Computed values

HfZrTi2Fe4Ir4Ga4 [I-42m, No. 121] was studied in HSE, where its density ρ equals 12.22 g/cm^3, its average nearest-neighbor distance equals 2.604 Å, its lattice parameter a equals 6.052 Å, its c equals 12.15 Å, its average nearest-neighbor distance around Hf (CN = 8) equals 2.653 Å and its average nearest-neighbor distance around Zr (CN = 8) equals 2.665 Å.